Simulation summary

| compound | symmetry | theory | density [g/cm³] | energy above competing phases [meV/atom] | cohesive energy [eV/atom] |
|---|---|---|---|---|---|
| CsSnBi | Imm2, no. 44 | r²SCAN+rVV10 | 6.10 | 1 | 2.63 |